Calculated properties

According to RPBE, an ordered alloy with Ti on 1 of 16 W sites in W (Im-3m) (neutral W15Ti cell of symmetry Pm-3m) has an average lattice constant a (per host unit cell) of 3.193 Å.
According to DFT-r2SCAN, an ordered alloy with C on 1 of 8 Al sites in AlN (P63mc) (wurtzite structure, neutral Al7CN8 cell of symmetry Cm) has an average lattice constant a (per host unit cell) of 3.106 Å, a mean host-cell lattice constant b of 3.047 Å, an average lattice parameter c referred to the host unit cell of 4.875 Å, an average angle β of the host's unit cell of 87.85 degrees, a mean interaxial angle γ of the host cell of 119.38 degrees and an atomic magnetic moment of carbon of 0.50 Bohr magnetons.